La4Bi2O9 in P1; r2SCAN meta-GGA; depth of the hole polaron level: 1.76 eV; hole self-trapping energy: 0.76 eV; depth of the self-trapped hole level on O: 1.76 eV
CsRb(SH)(SeH) in P2/c; r²SCAN+rVV10; depth of the hole polaron level: 1.48 eV; hole self-trapping energy: 0.40 eV
Cs(H2S)(SeH) in P21/m; r²SCAN+rVV10; depth of the hole polaron level: 1.32 eV; hole self-trapping energy: 0.56 eV
Sm3Sc(HO2)(SeO4)4(OH)3·4H2O in P1; r²SCAN+rVV10; depth of the hole polaron level: 3.00 eV; hole self-trapping energy: 1.48 eV
Na2Ca(O2)2 in P21/c; r2SCAN meta-GGA; depth of the hole polaron level: 2.77 eV; hole self-trapping energy: 1.25 eV
K2ZrO2(O2) in Pbcn; r2SCAN meta-GGA; depth of the hole polaron level: 3.10 eV; hole self-trapping energy: 1.54 eV; depth of the self-trapped hole level on O: 3.10 eV
Ca4Ga4Al2O12(O2) in C2; r2SCAN meta-GGA; depth of the hole polaron level: 2.90 eV; hole self-trapping energy: 1.43 eV
GaNbSi22O48 in P1; r²SCAN+rVV10; depth of the hole polaron level: 2.51 eV; hole self-trapping energy: 1.15 eV
BaSr2Ge3O9 in P-1; r2SCAN meta-GGA; depth of the hole polaron level: 2.35 eV; hole self-trapping energy: 1.00 eV
NaMgAlH6 in P-31c; r2SCAN meta-GGA; depth of the hole polaron level: 2.00 eV; hole self-trapping energy: 0.63 eV
Rb4TiO4 in C2/c; r2SCAN meta-GGA; depth of the hole polaron level: 1.51 eV; hole self-trapping energy: 0.56 eV; depth of the self-trapped hole level on O: 1.51 eV
Rb4PbO4 in P-1; r2SCAN meta-GGA; depth of the hole polaron level: 1.76 eV; hole self-trapping energy: 0.67 eV
NH4C2HO4N6 in P21/c; r²SCAN+rVV10; depth of the hole polaron level: 1.13 eV; hole self-trapping energy: 0.50 eV
Sr2B5O9(OH)·H2O in P1; r2SCAN meta-GGA; depth of the hole polaron level: 2.69 eV; hole self-trapping energy: 1.16 eV
Rb4Ba4TiNb2WO15(O2) in P1; r2SCAN meta-GGA; depth of the hole polaron level: 2.31 eV; hole self-trapping energy: 0.94 eV
Cs8(SH)4(SeH)3F in Pm; r²SCAN+rVV10; depth of the hole polaron level: 1.67 eV; hole self-trapping energy: 0.66 eV